r2SCAN meta-GGA gives Ca3Mg2 (Fdd2, #43) a mean Bader basin volume (Ca) of 21.8 Å³ and a mean Bader basin volume (Mg) of 52.7 Å³.